DFT results

V$_{4}$O$_{3}$F$_{9}$ [P1, #1] / r²SCAN+U / effective density of states in the valence band at 300 K 1.1e+21 cm⁻³ / ΔE to next VB (same spin) 0.02 eV / ΔE to VB top of opposite spin 0.31 eV
InMnF$_{6}$ [P-1, #2] / r²SCAN+U / effective density of states in the valence band at 300 K 6.2e+19 cm⁻³ / ΔE to next VB (same spin) 1.83 eV / ΔE to VB top of opposite spin 2.15 eV
CaNbF6 [C2/m] / r²SCAN / effective density of states in the valence band at 300 K 2.4e+21 cm⁻³
IrCaF$_{6}$ [R-3, #148] / r²SCAN / effective density of states in the valence band at 300 K 1.7e+21 cm⁻³ / ΔE to next VB (same spin) 0.00 eV / ΔE to VB top of opposite spin 0.30 eV